According to r²SCAN+rVV10, AgCdBeAlS4 (Pc) has an E_f of -0.9 eV/atom. According to DFT-HSE06, Cu4Si4As4SeS3 (Cm) has an E_f of -0.4 eV/atom. At the DFT-r2SCAN level, CaTh2Ge2 (P4/mbm) shows an E_f of -0.7 eV/atom. According to HSEsol, Mg6Cd2InSe9 (P1) has an E_f of -1.1 eV/atom.